RhNi4Al5 [P4/mmm], (110) surface, 8.2 Å film by DFT-PBEsol -> specific surface energy 1.8 J m⁻²
Y₃CuAl₃Ge₂(101̄0) surface [P6̄2m], film thickness 18.1 Å by DFT-PBEsol -> DOS within ~0.2 eV of E_F 0.432 states/eV per atom
dolerophanite (Cu₂SO₅) by PBEsol+D3(BJ) -> theoretical widest band gap in the vicinity of the Fermi level 2.931 eV, theoretical E_gap (HOMO-LUMO) 0.000 eV
Pt3NiAl4 [P4/mmm], neutral Pt vacancy (8-fold site), 32-atom cell by r²SCAN-L -> DOS within ~0.4 eV of E_F 0.378 states/eV per atom
TaNi₂Te₃ [P2₁/m] by MS1 -> DOS within ~0.4 eV of E_F 0.504 states/eV per atom
In₂AlAs₂Sb(010) surface [Cm], film thickness 4.3 Å by TASK -> ionization potential (IP) 5.4 eV
Cu₃AsS₄ [P4̄3m], copper-site lithium (Li_{Cu}), 1 in every 12 substituted by hybrid DFT (HSE06) -> DOS within ~0.4 eV of E_F 0.151 states/eV per atom
BaAl₂Ge₂(100) surface [I4/mmm], film thickness 6.4 Å by DFT (r2SCAN) -> electron work function 3.8 eV
ScRhCuSi2 [I-4m2], neutral Cu-on-Rh antisite, 25-atom cell by DFT-PBEsol -> DOS within ~0.4 eV of E_F 0.506 states/eV per atom
ScNbSi [P4/nmm] by PET-OMAD-S (machine-learned potential) -> lowest zone-center optical phonon frequency (negative if imaginary) 162.3 1/cm
Mg₃Ag₄Al [R3̄m], neutral antisite magnesium on the silver sublattice (Mg_{Ag}) (8-fold site), 32-atom cell, μ_i = μ_i(pure element) by rev-vdW-DF2 (remark: doubtful: it includes the strain energy of another functional's geometry) -> defect formation enthalpy ΔH_f 0.8 eV
Y₄Co₂Ni₆SiGe₇ [I4̄2m] by DFT (r2SCAN) -> ΔE_f -0.7 eV per atom
Sc₂PdAg(110) surface [Fm3̄m], film thickness 4.7 Å by DFT-PBEsol -> theoretical energy gap 0.0 eV
Ti₃TaAl₈ [Amm2], titanium-site silver (Ag_{Ti}) (site 1 of 3), 1 in every 9 substituted by DFT (r2SCAN) -> substitutional energy 1.9 eV
post-perovskite MgGeO₃, germanium-site lead (Pb_{Ge}), 1 in every 6 substituted by vdW-DF-cx (remark: doubtful: it includes the strain energy of another functional's geometry) -> substitutional energy 3.7 eV
Ba₂Al(010) surface [C2/m], film thickness 4.5 Å by PET-MAD-S 1.6 (machine-learned potential) -> specific surface energy 0.4 J m⁻²
BaCaBiBr [R3̄m] by PET-MAD-S 1.6 (machine-learned potential) -> mean atomic volume 40 A^3/atom
K₂S₂O₅ [P2₁/m] by DFT (r2SCAN) -> ΔE_f -1.7 eV per atom [lab value: formation enthalpy = -362.6 kcal/mol (298 K)]
W₁₃Cr₃ [Amm2], tungsten-site hafnium (Hf_{W}) (site 2 of 7), 1 in every 26 substituted by HSEsol -> DOS within ~0.4 eV of E_F 0.335 states/eV per atom
ZrVS₂Se₂ [P2/m] by rev-vdW-DF2 -> DOS within ~0.2 eV of E_F 0.540 states/eV per atom, degree of spin polarisation around E_F 70.49 %, maximum spin magnetic moment on a single atom 1.046 Bohr magnetons
Mg₃La₃Ir₂Au [P31m], neutral antisite magnesium on the iridium sublattice (Mg_{Ir}), 27-atom supercell by HISS -> DOS within ~0.4 eV of E_F 0.571 states/eV per atom
RaWF₆ [R3̄m], neutral interstitial fluorine (Fᵢ), 24-atom cell, μ_i = μ_i(pure element) by r²SCAN+SOC -> defect formation enthalpy ΔH_f -3.8 eV
AuAg₂In(100) surface [I4̄m2], film thickness 4.2 Å by r²SCAN+rVV10+SOC (remark: doubtful) -> DOS within ~0.2 eV of E_F 0.300 states/eV per atom
Pd2NiAu [P4/mmm] by GAM -> net magnetic moment μ 0.3 μ_B/atom
Ba₅Ta₄O₁₅ [P3̄m1], tantalum-site zirconium (Zr_{Ta}) (3-fold site), 1 in every 4 substituted by DFT-PBEsol -> total spin moment per cell 1 Bohr magnetons, maximum spin magnetic moment on a single atom 0.271 Bohr magnetons
TlSbF₆(100) surface [C2/m], film thickness 3.8 Å by TASK -> ionization potential (IP) 9.4 eV
ScNiSn(110) surface [F4̄3m], film thickness 4.3 Å by mBEEF -> DOS within ~0.2 eV of E_F 1.042 states/eV per atom
Pd₂Au₂Bi, (100) thin film, around 14 Å in thickness, indices relative to the ordered structure's axes, outermost Au exchanged for Pt by DFT (r2SCAN) (remark: doubtful: the cells may differ in a second way, such as a distortion that only some of them made, so their differences needn't come from the stated change) -> DOS within ~0.2 eV of E_F 0.515 states/eV per atom
VAlO3 [P21/m] by hybrid DFT (HSE06) (remark: not the ground state) -> ΔE_f -2.9 eV per atom
TiMnSb [Pnma] by PET-OMat-S (machine-learned potential) -> VRH shear modulus G 33.02 GPa, Young's modulus E in the Hill approximation 87.92 GPa, Poisson's ratio (Voigt–Reuss–Hill average) 0.331, aggregate compressional wave velocity V_P 4.290 km s⁻¹, transverse wave speed c_T in a polycrystalline solid 2.156 km s⁻¹, θ_D from the mean sound velocity 277.3 K
Mg₂YPt₉ [P4/mmm], magnesium-site indium (In_{Mg}), 1 in every 4 substituted by DFT-PBEsol -> DOS within ~0.4 eV of E_F 0.728 states/eV per atom
CaRuO₄ [I4₁], neutral copper interstitial (Cuᵢ), 24-atom supercell by PBEsol+U -> total spin moment per cell 0.997 Bohr magnetons, maximum spin magnetic moment on a single atom 0.905 Bohr magnetons